Crystal	System	Functional	Remark	Stable charge across the gap of Si [e]
Si dangling bond (backed by three O) with added H near the interface of SiO2 on Si(001) (model 3)	depth in a-SiO₂ = 3.6 Å, relative to interface 2	r2SCAN meta-GGA	one site in one model; shallow levels aren't counted; a lower structure may be missing	0.00